{"compound": "AlGaAs₂", "space_group": "P4̄m2", "method": "GW (G0W0@PBEsol)", "computed direct gap Eg,dir [eV]": 1.752}